Within PET-OMAD-S (machine-learned potential), LaRh3B [Pm-3m] is found to have a G$_{VRH}$ of 58.76 GPa, a Hill-averaged Young's modulus of 157.3 GPa, a second-order elastic constant C$_{11}$ of 272.1 GPa, a second-order elastic constant C$_{12}$ of 107.6 GPa, a second-order elastic constant C$_{44}$ of 46.78 GPa and a Voigt-Reuss-Hill Poisson ratio ν$_{VRH}$ of 0.339.
TcSi [P213] was studied in PET-OMAD-S (machine-learned potential), where its G$_{VRH}$ equals 101.3 GPa, its Hill-averaged Young's modulus equals 264.9 GPa, its second-order elastic constant C$_{11}$ equals 333.5 GPa, its second-order elastic constant C$_{12}$ equals 176.3 GPa, its second-order elastic constant C$_{44}$ equals 120.1 GPa and its Voigt-Reuss-Hill Poisson ratio ν$_{VRH}$ equals 0.307.
ruarsite (RuAsS) [P21/c] was studied in DFT-PBEsol, where its G$_{VRH}$ equals 112.1 GPa, its Hill-averaged Young's modulus equals 276.6 GPa, its Voigt-Reuss-Hill Poisson ratio ν$_{VRH}$ equals 0.234, its longitudinal sound velocity v$_l$ (polycrystalline) equals 6.681 km/s and its S-wave velocity of the polycrystalline material equals 3.936 km/s.
IrO2 [P42/mnm] was studied in PET-OMAD-S (machine-learned potential), where its G$_{VRH}$ equals 100.2 GPa, its Hill-averaged Young's modulus equals 269.3 GPa, its second-order elastic constant C$_{11}$ equals 322.1 GPa, its second-order elastic constant C$_{12}$ equals 275.6 GPa, its second-order elastic constant C$_{13}$ equals 202.6 GPa and its second-order elastic constant C$_{33}$ equals 624.1 GPa.
Within DFT-PBEsol, rock-salt yttrium arsenide is found to have a G$_{VRH}$ of 55.10 GPa, a Hill-averaged Young's modulus of 135.5 GPa, a second-order elastic constant C$_{11}$ of 201.9 GPa, a second-order elastic constant C$_{12}$ of 24.05 GPa, a second-order elastic constant C$_{44}$ of 39.59 GPa and a Voigt-Reuss-Hill Poisson ratio ν$_{VRH}$ of 0.229.
SiGe [P$\bar{6}$m2, #187] (+3.6% biaxial strain in the (0001) plane) was studied in DFT-PBEsol, where its G$_{VRH}$ equals 50.15 GPa, its Hill-averaged Young's modulus equals 117.9 GPa, its second-order elastic constant C$_{11}$ equals 128.5 GPa, its second-order elastic constant C$_{12}$ equals 24.44 GPa, its second-order elastic constant C$_{13}$ equals 19.21 GPa and its second-order elastic constant C$_{33}$ equals 165.4 GPa.
Within SevenNet-0 (machine-learned potential), AgCuTi$_2$ [P3m1, #156] is found to have a G$_{VRH}$ of 17.05 GPa, a Hill-averaged Young's modulus of 48.62 GPa, a second-order elastic constant C$_{11}$ of 112.1 GPa, a second-order elastic constant C$_{12}$ of 96.57 GPa, a second-order elastic constant C$_{13}$ of 103.2 GPa and a second-order elastic constant C$_{33}$ of 193.9 GPa.
wurtzite ZnO [P63mc] was studied in DFT-PBEsol, where its G$_{VRH}$ equals 40.71 GPa, its Hill-averaged Young's modulus equals 111.7 GPa, its second-order elastic constant C$_{11}$ equals 204.7 GPa, its second-order elastic constant C$_{12}$ equals 124.4 GPa and its second-order elastic constant C$_{13}$ equals 110.0 GPa. Experimentally, it has a shear modulus of 45.5 GPa (single crystal, 298 K), a Young's modulus of 125 GPa (polycrystal, 298 K), a C11 of 207 GPa (300 K), a C12 of 121 GPa (wurtzite) and a C13 of 105.1 GPa (single crystal).
Within DFT-PBEsol, CuAu-ordered GaAlAs$_2$ is found to have a G$_{VRH}$ of 41.21 GPa, a Hill-averaged Young's modulus of 103.5 GPa, a Voigt-Reuss-Hill Poisson ratio ν$_{VRH}$ of 0.256, a Vickers hardness (empirical model) of 6.222 GPa and a longitudinal sound velocity v$_l$ (polycrystalline) of 5.285 km/s.
Within PET-OMAD-S (machine-learned potential), Nb3Ir [Pm-3n] is found to have a G$_{VRH}$ of 85.28 GPa, a Hill-averaged Young's modulus of 224.8 GPa, a second-order elastic constant C$_{11}$ of 358.0 GPa, a second-order elastic constant C$_{12}$ of 129.7 GPa, a second-order elastic constant C$_{44}$ of 70.07 GPa and a Voigt-Reuss-Hill Poisson ratio ν$_{VRH}$ of 0.318.
Within PET-OMAD-S (machine-learned potential), rock-salt CsH [Fm-3m] is found to have a G$_{VRH}$ of 6.62 GPa, a Hill-averaged Young's modulus of 16.06 GPa, a second-order elastic constant C$_{11}$ of 24.29 GPa, a second-order elastic constant C$_{12}$ of 1.84 GPa, a second-order elastic constant C$_{44}$ of 4.58 GPa and a Voigt-Reuss-Hill Poisson ratio ν$_{VRH}$ of 0.213.
β-mercury sulfide was studied in DFT (LDA), where its G$_{VRH}$ equals 16.16 GPa, its Hill-averaged Young's modulus equals 44.87 GPa, its second-order elastic constant C$_{11}$ equals 78.02 GPa, its second-order elastic constant C$_{12}$ equals 61.28 GPa, its second-order elastic constant C$_{44}$ equals 25.06 GPa and its Voigt-Reuss-Hill Poisson ratio ν$_{VRH}$ equals 0.388. Experiment gives HgS (F-43m) a C11 of 81.3 GPa (β, 300 K), a C12 of 62.2 GPa (β, 300 K) and a C44 of 26.4 GPa (cubic).
Ba$_2$AlTaO$_6$ (barium aluminum tantalate) [Fm$\bar{3}$m, #225] was studied in MACE-MPA-0 (machine-learned potential), where its G$_{VRH}$ equals 93.41 GPa, its Hill-averaged Young's modulus equals 234.6 GPa, its Voigt-Reuss-Hill Poisson ratio ν$_{VRH}$ equals 0.256, its longitudinal sound velocity v$_l$ (polycrystalline) equals 6.214 km/s, its S-wave velocity of the polycrystalline material equals 3.560 km/s and its Θ$_D$ (elastic) equals 500.3 K.
Within PET-OMAD-S (machine-learned potential), SrCd2As2 [P-3m1] is found to have a G$_{VRH}$ of 28.46 GPa, a Hill-averaged Young's modulus of 72.11 GPa, a second-order elastic constant C$_{11}$ of 100.7 GPa, a second-order elastic constant C$_{12}$ of 35.02 GPa, a second-order elastic constant C$_{13}$ of 29.90 GPa and a second-order elastic constant C$_{33}$ of 77.50 GPa.
ZrNbC$_2$ [P$\bar{3}$m1, #164] was studied in MACE-MPA-0 (machine-learned potential), where its G$_{VRH}$ equals 101.4 GPa, its Hill-averaged Young's modulus equals 266.5 GPa, its second-order elastic constant C$_{11}$ equals 356.2 GPa, its second-order elastic constant C$_{12}$ equals 143.1 GPa, its second-order elastic constant C$_{13}$ equals 173.9 GPa and its second-order elastic constant C$_{33}$ equals 495.0 GPa. Experimentally, Zr0.5Nb0.5C (alloy, Fm-3m) has a Young's modulus of 451 GPa (before irradiation).
BaSr$_3$S$_4$ [Pm$\bar{3}$m, #221] was studied in PET-OMAD-S (machine-learned potential), where its G$_{VRH}$ equals 29.65 GPa, its Hill-averaged Young's modulus equals 74.09 GPa, its highest zone-center phonon frequency of the computed cell equals 228.2 cm-1, its alloy formation enthalpy from the Fm$\bar{3}$m parent compounds BaS and SrS equals 28.17 meV/atom, its Voigt-Reuss-Hill Poisson ratio ν$_{VRH}$ equals 0.250 and its longitudinal sound velocity v$_l$ (polycrystalline) equals 4.772 km/s.
Within DFT-PBEsol, BaAlGeH [P3m1, #156] is found to have a G$_{VRH}$ of 40.11 GPa, a Hill-averaged Young's modulus of 95.27 GPa, a second-order elastic constant C$_{11}$ of 129.9 GPa, a second-order elastic constant C$_{12}$ of 29.82 GPa, a second-order elastic constant C$_{13}$ of 25.80 GPa and a second-order elastic constant C$_{33}$ of 62.79 GPa.
Within PET-OMAD-S (machine-learned potential), LaPd [Cmcm, #63] (remark: doubtful: it relaxed to a cell whose proportions differ from the given one's by over 8%) is found to have a G$_{VRH}$ of 9.41 GPa, a Hill-averaged Young's modulus of 26.89 GPa, a Voigt-Reuss-Hill Poisson ratio ν$_{VRH}$ of 0.429, a longitudinal sound velocity v$_l$ (polycrystalline) of 3.022 km/s, a S-wave velocity of the polycrystalline material of 1.067 km/s and a Θ$_D$ (elastic) of 124.0 K.
zinc-blende GaAs [F-43m] was studied in DFT-PBEsol, where its G$_{VRH}$ equals 42.95 GPa, its Hill-averaged Young's modulus equals 106.8 GPa, its second-order elastic constant C$_{11}$ equals 109.1 GPa, its second-order elastic constant C$_{12}$ equals 49.45 GPa, its second-order elastic constant C$_{44}$ equals 54.82 GPa and its Voigt-Reuss-Hill Poisson ratio ν$_{VRH}$ equals 0.243. In experiments on GaAs (F-43m), the shear modulus is 46.6 GPa, the Young's modulus is 124 GPa, the C11 is 119 GPa (300 K), the C12 is 53.8 GPa (zinc blende, 300 K), the C44 is 59.4 GPa (zincblende, single crystal, pure) and the Poisson's ratio is 0.24.
MgZnSn [F$\bar{4}$3m, #216] was studied in PET-OMAD-S (machine-learned potential), where its G$_{VRH}$ equals 21.76 GPa, its Hill-averaged Young's modulus equals 57.64 GPa, its second-order elastic constant C$_{11}$ equals 77.80 GPa, its second-order elastic constant C$_{12}$ equals 43.02 GPa, its second-order elastic constant C$_{44}$ equals 25.29 GPa and its Voigt-Reuss-Hill Poisson ratio ν$_{VRH}$ equals 0.324.
Within PET-OMAD-S (machine-learned potential), AlPb$_3$ [Pm$\bar{3}$m, #221] is found to have a G$_{VRH}$ of 8.30 GPa, a Hill-averaged Young's modulus of 23.41 GPa, a highest zone-center phonon frequency of the computed cell of 93.68 cm-1, a Voigt-Reuss-Hill Poisson ratio ν$_{VRH}$ of 0.410, a longitudinal sound velocity v$_l$ (polycrystalline) of 2.360 km/s and a S-wave velocity of the polycrystalline material of 0.923 km/s.
L12 PdPt$_3$ was studied in DFT-PBE, where its G$_{VRH}$ equals 65.19 GPa, its Hill-averaged Young's modulus equals 178.8 GPa, its highest zone-center phonon frequency of the computed cell equals 199.7 cm-1, its mixing energy relative to Pd and Pt in the Fm$\bar{3}$m structure equals -16.27 meV/atom, its Voigt-Reuss-Hill Poisson ratio ν$_{VRH}$ equals 0.371 and its longitudinal sound velocity v$_l$ (polycrystalline) equals 4.152 km/s.
BeZnS2 [P3m1] (+1.5% biaxial strain in the (0001) plane) was studied in DFT-PBEsol, where its G$_{VRH}$ equals 43.18 GPa, its Hill-averaged Young's modulus equals 109.5 GPa, its second-order elastic constant C$_{11}$ equals 131.8 GPa, its second-order elastic constant C$_{12}$ equals 50.33 GPa and its second-order elastic constant C$_{13}$ equals 41.87 GPa.
orthorhombic silicon disulfide [Ibam, #72] (+2.4% biaxial strain in the (100) plane) was studied in PBE+D3(BJ), where its G$_{VRH}$ equals 7.50 GPa, its Hill-averaged Young's modulus equals 19.32 GPa, its total energy per atom referenced to zero strain equals 5.601 meV/atom, its average in-plane stress (tensile positive) equals 1.684 GPa and its Voigt-Reuss-Hill Poisson ratio ν$_{VRH}$ equals 0.288.
Within DFT-PBEsol, zinc-blende ZnSe [F$\bar{4}$3m, #216] is found to have a G$_{VRH}$ of 28.72 GPa, a Hill-averaged Young's modulus of 75.23 GPa, a second-order elastic constant C$_{11}$ of 89.61 GPa, a second-order elastic constant C$_{12}$ of 54.05 GPa and a second-order elastic constant C$_{44}$ of 39.61 GPa. In experiments on it, the shear modulus is 29.1 GPa, the Young's modulus is 70 GPa (polycrystal, CVD), the C11 is 87.2 GPa (zinc blende), the C12 is 48.8 GPa (cubic, 293 K) and the C44 is 44.05 GPa (cubic, single crystal, 298 K, constant E).
Within PET-OMAD-S (machine-learned potential), La$_4$AsP$_3$ [Pm$\bar{3}$m, #221] is found to have a G$_{VRH}$ of 17.72 GPa, a Hill-averaged Young's modulus of 48.44 GPa, a highest zone-center phonon frequency of the computed cell of 154.6 cm-1, an alloy formation enthalpy from the Fm$\bar{3}$m parent compounds LaP and LaAs of 3.179 meV/atom, a Voigt-Reuss-Hill Poisson ratio ν$_{VRH}$ of 0.367 and a longitudinal sound velocity v$_l$ (polycrystalline) of 3.928 km/s.
AgMo$_3$ [Pm$\bar{3}$m, #221] was studied in EAM (force field), where its G$_{VRH}$ equals 47.52 GPa, its Hill-averaged Young's modulus equals 129.2 GPa, its second-order elastic constant C$_{11}$ equals 190.1 GPa, its second-order elastic constant C$_{12}$ equals 135.3 GPa, its second-order elastic constant C$_{44}$ equals 68.73 GPa and its Voigt-Reuss-Hill Poisson ratio ν$_{VRH}$ equals 0.360.
Li2CP2 [I4/mmm] was studied in PET-OMat-S (machine-learned potential), where its G$_{VRH}$ equals 5.36 GPa, its Hill-averaged Young's modulus equals 14.83 GPa, its second-order elastic constant C$_{11}$ equals 38.32 GPa, its second-order elastic constant C$_{12}$ equals 10.41 GPa, its second-order elastic constant C$_{13}$ equals 15.91 GPa and its second-order elastic constant C$_{33}$ equals 30.94 GPa.
InBP2 [P-4m2] was studied in PET-OMAD-S (machine-learned potential), where its G$_{VRH}$ equals 57.93 GPa, its Hill-averaged Young's modulus equals 145.8 GPa, its highest zone-center phonon frequency of the computed cell equals 628.8 cm-1, its Voigt-Reuss-Hill Poisson ratio ν$_{VRH}$ equals 0.258, its longitudinal sound velocity v$_l$ (polycrystalline) equals 6.326 km/s and its S-wave velocity of the polycrystalline material equals 3.611 km/s.
defect chalcopyrite CdIn2Te4 [I-4] was studied in DFT-PBEsol, where its G$_{VRH}$ equals 14.32 GPa, its Hill-averaged Young's modulus equals 36.30 GPa, its second-order elastic constant C$_{11}$ equals 36.85 GPa, its second-order elastic constant C$_{12}$ equals 18.91 GPa and its second-order elastic constant C$_{13}$ equals 21.01 GPa.
Within PET-OMAD-S (machine-learned potential), 2H-copper gallium oxide is found to have a G$_{VRH}$ of 55.49 GPa, a Hill-averaged Young's modulus of 149.4 GPa, a second-order elastic constant C$_{11}$ of 234.6 GPa, a second-order elastic constant C$_{12}$ of 87.87 GPa, a second-order elastic constant C$_{13}$ of 102.4 GPa and a second-order elastic constant C$_{33}$ of 487.1 GPa.
FeAsS (iron arsenic sulfide) [P2$_1$/c, #14] was studied in DFT-PBEsol, where its G$_{VRH}$ equals 130.2 GPa, its Hill-averaged Young's modulus equals 309.3 GPa, its Voigt-Reuss-Hill Poisson ratio ν$_{VRH}$ equals 0.188, its longitudinal sound velocity v$_l$ (polycrystalline) equals 7.222 km/s and its S-wave velocity of the polycrystalline material equals 4.479 km/s.